DFT results

According to PBEsol ΔSCF on HSE06 geometries, an O atom (bonded to 2 Si at 1.61 to 1.62 Å with an angle of 130°; 4.1 Å into the amorphous SiO2 from the interface) in a stack of 4H-SiC(11-20) with an overlayer of SiO<sub>2</sub> (remark: atoms' shifts narrowly missed their lab check; one small model of the interface) has an O 1s CLS vs. mean BE inside a-SiO<sub>2</sub> of -0.16 eV, an initial-state component of the oxygen 1s chemical shift from the mean peak position inside the amorphous SiO<sub>2</sub> of -0.09 eV and a screening contribution to the O 1s binding energy shift relative to the average in the amorphous SiO<sub>2</sub> interior of -0.07 eV.
According to scalar-relativistic ωB97M-V, a free pair of neutral beryllium and thallium atoms (lowest state found, head-on (180° c.m. scattering), c.m. energies) (remark: not checked against measurements) has a distance of closest approach at 1000 eV of 0.4035 Å and a distance of closest approach at 3000 eV of 0.2579 Å.
At the r2SCAN meta-GGA level, Al1 La1 (space group No. 63) (structure relaxed with r2SCAN, axes chosen so that a > b > c) shows an average Fermi velocity of 4.61 ×10⁵ m/s.
According to HSE06 ΔSCF on r2SCAN geometries, a Ga atom (with a share of the trapped electrons; neighbours O at 1.88, 1.93 and 1.94 Å; nearest metal Zn at 2.40 Å; 1.53 Å from the defect) at an O vacancy holding one H (charge -1; as H on metal; the missing O was bonded to 2 In and 1 Zn; nearest metals Zn at 1.4 Å, Ga at 1.5 Å, In at 2.4 Å, Zn at 2.9 Å and Zn at 3.5 Å) in amorphous phase of InGaZnO<sub>4</sub> (3 K/ps quench) (remark: not checked against measurements; a learned potential made the glass; metals trap two of the electrons, and in HSE06 such forms are almost never as stable as charge +1; without the cell's charged background, about 0.2 eV higher per unit of positive charge) has a Ga 2p core-level binding energy shift relative to the Ga average in the defect-free film of -0.41 eV.
According to scalar-relativistic r2SCAN, an isolated pair of neutral F and Cs atoms (lowest electronic state found, positive if the Cs end is positive) has a dipole moment at R = 1.8 Å of 2.79 D and a dipole moment at R = 2 Å of 4.69 D.
According to RPBE//rev-vdW-DF2, the reaction Al(N(CH3)2)2(acac)* → Al(N(CH3)2)2* + acac* on Al/Co-terminated CoAl(110) (acac: acetylacetonate) (remark: the reactant is unbound in this method, so this means little) has an activation energy (E<sub>a</sub>) relative to the adsorbed reactant state of 0.68 eV.
At the r2SCAN+rVV10 level, HBr/anatase-TiO<sub>2</sub>(101) (coverage 7.8 nm⁻², clean starting surface) (1.16 nm² surface cell) (remark: a rebuilt layer, which a real surface needn't reach; from a provisional projection) shows an initial-state average ICOHP of the back bonds to Ti left unbroken, for surface O that gains 1 added H neighbors of -5.92 eV and a bond-averaged ICOHP for intact back bonds from surface O with 1 added H to neighboring Ti, after modification of -3.97 eV.
At the HSE06 on r2SCAN+rVV10 geometries level, non-polar orthorhombic (Pbcn) HfO2 with V on 12.5% of the cation sites and N on 6.25% of the anion sites (stress-free, one quasi-random Hf28V4O60N4 cell) (remark: not checked against measurements) shows a theoretical band gap (counting any defect levels) of 3.68 eV.
According to transition-state theory on HSE06-D3(BJ)//r2SCAN+rVV10, the reaction O-H* + HfCp(NMe2)3 → O-Hf(C5H5)(NMe2)2* + HNMe2 (HfCp(NMe2)3 = (cyclopentadienyl)tris(dimethylamido)hafnium) at a full inhibitor layer of aniline (bound by aniline + OH* → C6H6N* + H2O; 4.2 per nm²) on amorphous HfO<sub>2</sub> with 6.7×10¹⁴ OH/cm² (10 Pa gas pressure, 1.19 nm² cell) (remark: not checked against measurements; a spectator ligand has slipped on or left its metal; a surface atom is drawn up, over an unknown barrier; an unconfirmed saddle; one patch of a glass that a learned potential made; with estimated vibrations) has a log10 of the backward rate constant (s⁻¹) at 250 °C of 8.2.
At the transition-state theory on rev-vdW-DF2//r2SCAN+rVV10 level, the reaction RuO4 → RuO4* (in which the surface's Si-N bond parts) on amorphous Si3N4 with 4.3 NH2 and 4.3 NH per nm² (1.16 nm² cell, gas at 10 Pa) (remark: this method missed its lab check on sticking probabilities; an unconfirmed saddle; its edge-sharing tetrahedra may be unusually reactive; its electronic state is in doubt; one patch of a glass that a learned potential made; the slab has a lower form; with estimated vibrations) shows a log10 of the backward rate constant (s⁻¹) at 250 °C of 0.3.
According to r2SCAN+rVV10, the etch reaction 1/2 Cu2O(s) + CH3OH(g) → Cu(OCH3)(g) + 0.5 H2O(g) of periodic bulk crystal of Cu<sub>2</sub>O (space group Pn-3m) has an energy change of the overall reaction per etched atom of 3.24 eV.
According to DFT (PBEsol), polar orthorhombic (Pca21) HfO2 with Sc on 12.5% of the cation sites and compensating vacancies on 3.12% of the O sites ((111) film at +2% biaxial strain, one quasi-random Hf28Sc4O62 cell, single domain, axis 1 the long one and 3 along the polarization as counted from fluorite) (remark: not checked against measurements) has an elastic stiffness coefficient c44 (Voigt notation) of 67 GPa, an elastic stiffness coefficient c55 (Voigt notation) of 64 GPa and an elastic stiffness coefficient c66 (Voigt notation) of 98 GPa.